Cl2 Pt1 S2 (C2/m), uniaxial [010] strain of +2.4% by HSE06+D3 => computed E_gap 1.09 eV
FeNiF6 (R-3) by DFT (r2SCAN) (remark: doubtful: the run may have ended in a false, metastable or unconverged electronic or spin state) => nearest-neighbor distance averaged over all atoms 1.890 Å, mean distance between the iron site and the 6 closest atoms 1.885 Å